DFT results

formula; symmetry; case; method; remark; result
monoclinic ZrO2; P21/c; F on O's site next to Ga on Zr's site, charge -1, spin 1/2, on the O site with 3 Zr at a mean 2.09 Å, about C1 symmetry, nucleus: Zr with 7 O at 2.03 to 2.30 Å, 3.44 Å from the atom with the most spin; PBEsol on HSE06 geometries; this charge is never the stable one; "quadrupole coupling eQVzz/h of ⁹¹Zr -29.3 MHz; net spin on the atom (in its Voronoi cell) 0.024 electrons"
ordered Hf0.5Zr0.5O2; Pc; substitutional W on the Hf site, polar orthorhombic phase, Hf and Zr in alternate (001) planes, charge +1, spin 1/2, about C1 symmetry, nucleus: Zr with 7 O at 2.03 to 2.28 Å, 3.49 Å from the atom with the most spin; DD-PBE0 on HSE06 geometries; not checked against measurements; quadrupole coupling eQVzz/h of ⁹¹Zr 23.5 MHz